DFT results

Co2B (I4/mcm, No. 140), external pressure of 8 GPa; LAK; magnetization M 0.93 μB/atom; vs observed: Co2B (Al2Cu type, I4/mcm) at ambient pressure: saturation moment per atom = 0.507 μB (bulk magnetic measurements)
L10 NiPd (P4/mmm); LDA (VWN); magnetization M 0.51 μB/atom
CoIrF6 (R-3, No. 148), external pressure of 3 GPa; r2SCAN+rVV10; magnetization M 0.50 μB/atom
Eu2Mg2SiGe (Pmc2_1, No. 26); hybrid DFT (HSE06); magnetization M 2.33 μB/atom
half-Heusler MnRhSb; HSE03; magnetization M 1.32 μB/atom; vs observed: saturation moment per atom = 1.21 μB (C1_b half-Heusler)
ScZrCoZn (P4mm, No. 99); LDA+SOC; magnetization M 0.00 μB/atom
VAu7 (Fm-3m, No. 225); HISS; magnetization M 0.37 μB/atom
FeN4 (P-1, No. 2); DFT (LDA); magnetization M 0.02 μB/atom